Calculated properties

ZrCo2As2 (I4/mmm) was studied in MACE-MPA-0 (machine-learned potential), where its lowest Γ-point phonon frequency excluding acoustic modes (imaginary reported as negative) equals 79.84 cm⁻¹.

Within DFT-r2SCAN, CaSn2S3 (I4/mmm) (+1.5% uniaxial strain along [100]) is found to have a V/N of 24.4 Å³ per atom.